crystal; space group; system; functional; remark; result; experiment
InAl4As4Sb; R3m; +0.5% (0001) biaxial strain; PBEsol; -; average electron effective mass 0.07 m_e; -
Co3AgCu4; Cm; -; PBEsol; -; average volume per atom 11.8 Å3/atom; -
La10Ag8ZnPt; I4/mmm; -; HSE06; doubtful: it includes the strain energy of another functional's geometry; enthalpy of formation -0.37 eV per atom; -
YFeB; P4/nmm; -; PBEsol; -; enthalpy of formation -0.42 eV per atom; -
rock-salt ZnO; Fm-3m; -0.75% uniaxial strain along [001]; HSE06; -; calculated bandgap energy 2.69 eV; unstrained ZnO (phase not stated): band gap = 3.2 eV (near room temperature)
Ag5Pt2; I4/mmm; at the lattice parameters of Ag5Cu2; MACE-MPA-0 (machine-learned potential); -; "Hill-averaged shear modulus GH 38.07 GPa; E_Hill 105.5 GPa; C11 191.8 GPa; C12 109.7 GPa; C13 153.7 GPa; C33 178.9 GPa"; -
La2DyAg; I4/mmm; -; MACE-MPA-0 (machine-learned potential); -; enthalpy of formation -0.14 eV per atom; -
Ge2BiO3; C2/m; -; rev-vdW-DF2; -; enthalpy of formation -1.15 eV per atom; -